## reaction W((CH3)3CN)(N(CH3)2)2* → W(N(CH3)2)2* + (CH3)3CN* on W(110)
optB88-vdW//rev-vdW-DF2 results
remark: the same calculation in rev-vdW-DF2 missed its lab check
transition-state energy relative to the adsorbed reactant: 1.00 eV

## reaction Mo(N(CH3)2)* → Mo* + N(CH3)2* on Si-terminated tetragonal MoSi2(112)
RPBE//rev-vdW-DF2 results
remark: the saddle has no imaginary mode on a rigid slab; the barrier may be too low, as DFT didn't follow the whole path
transition-state energy relative to the adsorbed reactant: 1.01 eV

## GaP [F-43m, no. 216], under uniaxial tension along [110], all other stress components relaxed
r²SCAN results
shortest interatomic distance d(Ga–P) at the highest stress for pairs that were neighbours before straining: 2.34 Å
max. Ga-P interatomic distance at max. stress (zero-strain neighbor list): 2.64 Å

## gas-phase dissociation HfMe(NMe2) → HfMe + NMe2
PBE0-D3(BJ)//ωB97X-D3(BJ) results
remark: not checked against measurements; the spin-orbit correction may lower a closed shell slightly too much
bond dissociation energy at 0 K: 3.89 eV

## tetragonal (P42/nmc) HfO2 with Ba on 3.12% of the cation sites and compensating vacancies on 1.56% of the O sites, clamped to the polar phase's (001) plane at +2% biaxial strain, in its own lowest orientation, one quasi-random Hf31BaO63 cell
LDA results
remark: the same calculation in r2SCAN+rVV10 missed its lab check; the tetragonal cell is distorted, and is tetragonal only on average
one third of the trace of the static dielectric tensor at fixed strain: 33.8
static permittivity normal to the film at fixed strain, with its fourfold axis in the film's plane: 33.7
minimum principal static dielectric constant (clamped, constant strain): 24.4
intermediate principal value of the clamped static dielectric tensor: 29.8
highest principal static relative permittivity at constant strain: 47.1

## 2-atom Mo cluster on TiN(111), with a full layer of O in the places of the next N, and H on one O in three, unreacted on the surface
RPBE results
remark: the same calculation in r2SCAN+rVV10 missed its lab check; an idealized termination
energy of the heaped or upright form less the flat-lying form: 0.22 eV

## clean Si(001)-2×1, band of the Si-H stretch of SiH bonded to three Si (one mode per cell) at the reacting site after the step BH3(g) → BH2* + H* (at the two atoms of one dimer (bare Si and bare Si)), 2.4 nm² cell
rev-vdW-DF2 results
remark: not checked against measurements; the product may have lower forms
out-of-plane IR intensity per cell: 6.1 km/mol

## GaN, vacant gallium site, charge -2, spin 1/2, about Cs symmetry, nucleus: Ga with 4 N at 1.85 to 1.98 Å, 3.86 Å from the atom with the most spin, mean of 2 alike
PBEsol on HSE06 geometries results
remark: the isotropic part lacks core polarization
⁶⁹Ga isotropic hyperfine coupling: -14.1 MHz
⁶⁹Ga anisotropic hyperfine parameter b (A∥ = a + 2b): 0.08 MHz

## amorphous InGaZnO4, O atom (bonded to 3 In; 3.19 Å from the defect) at interstitial H (charge -1; as a hydroxyl; nearest metals Zn at 2.6 Å, Ga at 2.7 Å, In at 2.7 Å, Zn at 2.8 Å and Ga at 2.8 Å)
r²SCAN results
remark: such values missed their lab check; a learned potential made the glass; metals trap two of the electrons, and in HSE06 such forms are almost never as stable as charge +1
electric quadrupole coupling constant C_Q of the O-17 nucleus: 5.37 MHz
η (EFG): 0.49

## the aqueous cleavage of the Ge-H bond of Ge(SiH3)2F-H (a cluster model of SiGe) by water, 3 further explicit waters, in pure water, associative path
ωB97M-V/SMD//B3LYP-D4 results
remark: this method missed its lab check; ωB97M-V's barriers for Ge and SiGe are far above those from measured etch rates
activation free energy at 25 °C (largest rise from the reactants or any earlier minimum): 135.5 kJ/mol
log10(k_Eyring/s⁻¹) per bond at 25 °C in pure water: -10.9

## amorphous ternary oxide containing gallium and zinc in a mole ratio of 5 to 1, Ga atom (bonded to 5 O; 3.42 Å from the defect) at an O vacancy holding one H (charge -1; as H on metal; the missing O was bonded to 3 Ga; nearest metals Ga at 1.5 Å, Ga at 1.7 Å, Ga at 2.1 Å, Ga at 3.2 Å and Ga at 3.4 Å)
HSE06 on r2SCAN geometries results
remark: such values missed their lab check; a learned potential made the glass; metals trap two of the electrons, and in HSE06 such forms are almost never as stable as charge +1
⁷¹Ga C_Q: 12.3 MHz

## anti-CdI2-type Ti2O, r2SCAN lattice parameters and atomic positions
HSE06 + Boltzmann transport with a constant relaxation time results
remark: the same calculation in r2SCAN missed its lab check on Hall coefficients for a constant mean free path; a component's sign depends on the scattering that is assumed
ordinary low-field Hall coefficient RH for B ∥ a at 295 K (negative for electrons): -3.88 ×10⁻¹⁰ m³/C
initial slope dρ_H/dB of the ordinary Hall resistivity at 295 K for B ∥ c (negative if electron-like): -1.37 ×10⁻¹⁰ m³/C
direction-averaged ordinary low-field Hall coefficient RH at 295 K (negative for electrons): -3.04 ×10⁻¹⁰ m³/C